Calculated properties

crystal & symmetry & method & net magnetic moment [μB per atom] \\
\hline
La3Al & I4/mmm & PBE & 0.00 \\
Tl2CN2 & C2/m & r2SCAN & 0.00 \\
Zr5CuP3 & Amm2 & r2SCAN & 0.00 \\
KFeF4 & Cmc21 & PBE & 0.00 \\
KHgSb & P63/mmc & HSE06 & 0.00 \\
NaLiTe & Pnma & PBE & 0.00 \\
V4MnB2P & I4/mcm & r2SCAN & 0.00 \\
Cd3PI3 & Pm & r2SCAN & 0.00 \\